{"compound": "clean Cu2O(111) surface", "system": "reaction Cu* + H(Me2amd)(g) → Cu vacancy holding 1 H + Cu(Me2amd)(g) (Me2amd = N,N'-dimethylacetamidinate) at a top Cu atom (originally bonded to 1 O), surface unit cell of 1.24 nm²", "method": "HSE06-D3(BJ)//r2SCAN+rVV10", "remark": "r2SCAN+rVV10 missed its lab check on which materials etch; its electronic state is in doubt", "overall reaction energy, normalised to the number of atoms removed [eV]": 3.30}
{"compound": "m-ZrO2(-111) fluorinated to 18.0 F per nm²", "system": "reaction Zr* + 4 F* + N2H4(g) → Zr vacancy + ZrF4(N2H4)(g) at a top Zr atom (originally bonded to 6 F; already out on the surface, 6.4 Å from its lattice site), with surface reconstruction, 1.33 nm² surface cell", "method": "rev-vdW-DF2//r2SCAN+rVV10", "remark": "not checked against measurements; the surface has many rebuilt forms, and lower ones may exist; the surface is metastable, as it has a lower form", "overall reaction energy, normalised to the number of atoms removed [eV]": 1.04}
{"compound": "β-ZrF4(100) + 1 ZrF4 unit", "system": "reaction Zr* + 4 F* + 2 H2(g) → ZrH2F2(g) + 2 HF(g) at the added Zr atom (originally bonded to 6 F), surface unit cell of 1.54 nm²", "method": "RPBE//r2SCAN+rVV10", "remark": "r2SCAN+rVV10 missed its lab check on which materials etch", "overall reaction energy, normalised to the number of atoms removed [eV]": 4.14}
{"compound": "bulk solid phase of LaCl3", "space_group": "P63/m", "system": "etch reaction LaCl3(s) + 2 H(Me2amd)(g) → LaCl(Me2amd)2(g) + 2 HCl(g) (Me2amd = N,N'-dimethylacetamidinate)", "method": "rev-vdW-DF2//r2SCAN+rVV10", "remark": "only r2SCAN+rVV10 has a lab check's verdict", "overall reaction energy, normalised to the number of atoms removed [eV]": 3.86}
{"compound": "ScF3(100) at its sixfold site", "system": "reaction Sc* + 3 F* + 3 CH3OH(g) → Sc vacancy + Sc(OCH3)3(g) + 3 HF(g) at a top Sc atom (originally bonded to 6 F), 1.62 nm² cell", "method": "r2SCAN+rVV10", "remark": "this method missed its lab check on which materials etch; includes a rearrangement of the surface; the vacancy's form may be peculiar to r2SCAN+rVV10", "overall reaction energy, normalised to the number of atoms removed [eV]": 6.19}
{"compound": "6-fold site of α-AlF3(01-12)", "system": "reaction Al* + 3 F* + 3 C2H6(g) → Al vacancy + Al(C2H5)3(g) + 3 HF(g) at a top Al atom (originally bonded to 6 F), surface unit cell of 1.92 nm²", "method": "r2SCAN+rVV10", "remark": "this method missed its lab check on which materials etch", "overall reaction energy, normalised to the number of atoms removed [eV]": 12.03}
{"compound": "fluorinated (110) face of rutile-phase SnO2 carrying 9.3 fluorine atoms per square nanometer", "system": "reaction Sn* + 4 F* + 2 HI(g) → Sn vacancy + SnF2I2(g) + 2 HF(g) at a top Sn atom (originally bonded to 5 O and 1 F), surface unit cell of 1.29 nm²", "method": "r2SCAN+rVV10", "remark": "this method missed its lab check on which materials etch; sensitive to the slab's thickness", "overall reaction energy, normalised to the number of atoms removed [eV]": 4.57}
{"compound": "bulk MgF2", "space_group": "P42/mnm", "system": "etch reaction MgF2(s) + CH3CN(g) → MgF2(CH3CN)(g)", "method": "rev-vdW-DF2//r2SCAN+rVV10", "remark": "only r2SCAN+rVV10 has a lab check's verdict", "overall reaction energy, normalised to the number of atoms removed [eV]": 2.82}
{"compound": "ZnF2(110) with one added ZnF2 unit", "system": "reaction Zn* + 2 F* + SiBr4(g) → ZnFBr(g) + SiFBr3(g) at the added Zn atom (originally bonded to 5 F), 1.65 nm² cell", "method": "ωB97M-V//r2SCAN+rVV10", "remark": "r2SCAN+rVV10 missed its lab check on which materials etch", "overall reaction energy, normalised to the number of atoms removed [eV]": 1.00}
{"compound": "bulk solid phase of MgO", "space_group": "Fm-3m", "system": "etch reaction MgO(s) + 2 HCl(g) + 2 N2H4(g) → MgCl2(N2H4)2(g) + H2O(g)", "method": "RPBE//r2SCAN+rVV10", "remark": "only r2SCAN+rVV10 has a lab check's verdict", "overall reaction energy, normalised to the number of atoms removed [eV]": -1.38}
{"compound": "glassy GaF3", "system": "reaction Ga* + 3 F* + 2 PMe3(g) → Ga vacancy + GaF3(PMe3)2(g) at a top Ga atom (originally bonded to 5 F), surface unit cell of 1.39 nm²", "method": "HSE06-D3(BJ)//r2SCAN+rVV10", "remark": "not checked against measurements; one site of one small amorphous model", "overall reaction energy, normalised to the number of atoms removed [eV]": 0.27}
{"compound": "bulk solid phase of ZrF4", "space_group": "C2/c", "system": "etch reaction ZrF4(s) + 2 Htfac(g) → ZrF2(tfac)2(g) + 2 HF(g) (tfac = trifluoroacetylacetonate)", "method": "HSE06-D3(BJ)//r2SCAN+rVV10", "remark": "only r2SCAN+rVV10 has a lab check's verdict", "overall reaction energy, normalised to the number of atoms removed [eV]": 1.92}
{"compound": "bulk Ni", "space_group": "Fm-3m", "system": "etch reaction Ni(s) + 4 CO(g) → Ni(CO)4(g)", "method": "RPBE//r2SCAN+rVV10", "remark": "not checked against measurements", "overall reaction energy, normalised to the number of atoms removed [eV]": -2.65}
{"compound": "bulk solid phase of HfF4", "space_group": "C2/c", "system": "etch reaction HfF4(s) + NH3(g) → HfF3(NH2)(g) + HF(g)", "method": "ωB97M-V//r2SCAN+rVV10", "remark": "only r2SCAN+rVV10 has a lab check's verdict", "overall reaction energy, normalised to the number of atoms removed [eV]": 3.91}
{"compound": "bulk solid phase of NiF2", "space_group": "P42/mnm", "system": "etch reaction NiF2(s) + 2 CH3OH(g) → Ni(OCH3)2(g) + 2 HF(g)", "method": "HSE06-D3(BJ)//r2SCAN+rVV10", "remark": "only r2SCAN+rVV10 has a lab check's verdict", "overall reaction energy, normalised to the number of atoms removed [eV]": 3.60}
{"compound": "bulk solid phase of SnF4", "space_group": "I4/mmm", "system": "etch reaction SnF4(s) + 2 NH3(g) → SnF2(NH2)2(g) + 2 HF(g)", "method": "RPBE//r2SCAN+rVV10", "remark": "only r2SCAN+rVV10 has a lab check's verdict", "overall reaction energy, normalised to the number of atoms removed [eV]": 1.09}
{"compound": "Ga2O3(010) (β phase, bare surface)", "system": "reaction Ga* + 3 HCl(g) + 2 CH3CN(g) → Ga vacancy holding 3 H + GaCl3(CH3CN)2(g) at a top Ga atom (originally bonded to 3 O), surface unit cell of 1.37 nm²", "method": "r2SCAN+rVV10", "remark": "not checked against measurements; the surface is metastable, as it has a lower form", "overall reaction energy, normalised to the number of atoms removed [eV]": -5.13}
{"compound": "bulk solid phase of NiO", "space_group": "Fm-3m", "system": "etch reaction NiO(s) + 2 HCl(g) + pyridine(g) → NiCl2(py)(g) + H2O(g) (py = pyridine)", "method": "RPBE//r2SCAN+rVV10", "remark": "only r2SCAN+rVV10 has a lab check's verdict", "overall reaction energy, normalised to the number of atoms removed [eV]": -1.25}
{"compound": "AgCl(100)", "system": "reaction Ag* + Cl* + HBr(g) → Ag vacancy + AgBr(g) + HCl(g) at a top Ag atom (originally bonded to 4 Cl), 1.81 nm² cell", "method": "RPBE//r2SCAN+rVV10", "remark": "r2SCAN+rVV10 missed its lab check on which materials etch; the whole slab distorted, so it may not be the real surface", "overall reaction energy, normalised to the number of atoms removed [eV]": 0.67}
{"compound": "SrF2 (111)", "system": "reaction Sr* + 2 F* + HCOOH(g) → Sr vacancy + SrF(HCOO)(g) + HF(g) at a top Sr atom (originally bonded to 7 F), surface unit cell of 1.29 nm²", "method": "r2SCAN+rVV10", "remark": "this method missed its lab check on which materials etch", "overall reaction energy, normalised to the number of atoms removed [eV]": 6.38}
{"compound": "bare bixbyite Y2O3(111)", "system": "reaction Y* + 3 HCl(g) + PEt3(g) → Y vacancy holding 3 H + YCl3(PEt3)(g) at a top Y atom (originally bonded to 5 O), 1.94 nm² cell", "method": "RPBE//r2SCAN+rVV10", "remark": "not checked against measurements", "overall reaction energy, normalised to the number of atoms removed [eV]": -1.81}
{"compound": "CuCl (110)", "system": "reaction Cu* + Cl* + iPrOH(g) → Cu vacancy + Cu(OiPr)(g) + HCl(g) at a top Cu atom (originally bonded to 3 Cl), surface unit cell of 1.60 nm²", "method": "HSE06-D3(BJ)//r2SCAN+rVV10", "remark": "r2SCAN+rVV10 missed its lab check on which materials etch; the whole slab distorted, so it may not be the real surface", "overall reaction energy, normalised to the number of atoms removed [eV]": 4.36}
{"compound": "(110)-oriented α-PdCl2", "system": "reaction Pd* + 2 Cl* + NMe3(g) → Pd vacancy + PdCl2(NMe3)(g) at a top Pd atom (originally bonded to 4 Cl), surface unit cell of 1.55 nm²", "method": "HSE06-D3(BJ)//r2SCAN+rVV10", "remark": "not checked against measurements", "overall reaction energy, normalised to the number of atoms removed [eV]": 3.77}
{"compound": "bulk solid phase of La2O3", "space_group": "P-3m1", "system": "etch reaction 1/2 La2O3(s) + 3 HCl(g) + TMEDA(g) → LaCl3(TMEDA)(g) + 1.5 H2O(g) (TMEDA = tetramethylethylenediamine)", "method": "rev-vdW-DF2//r2SCAN+rVV10", "remark": "only r2SCAN+rVV10 has a lab check's verdict", "overall reaction energy, normalised to the number of atoms removed [eV]": -1.55}